First-principles data

When TlGaFe6 (space group P4/mmm, No. 123) is calculated with PET-OMat-S (machine-learned potential), the G_Hill is 56.30 GPa, the Young's modulus (Voigt–Reuss–Hill average) is 146.2 GPa, the elastic tensor component C11 is 159.4 GPa, the elastic tensor component C12 is 103.0 GPa, the elastic tensor component C13 is 103.6 GPa and the elastic tensor component C33 is 150.5 GPa.
When PdAg6 (space group R-3, No. 148) is calculated with MACE-MPA-0 (machine-learned potential), the G_Hill is 30.52 GPa, the Young's modulus (Voigt–Reuss–Hill average) is 82.43 GPa, the elastic tensor component C11 is 143.6 GPa, the elastic tensor component C12 is 71.38 GPa, the elastic tensor component C13 is 61.23 GPa and the elastic tensor component C33 is 151.5 GPa.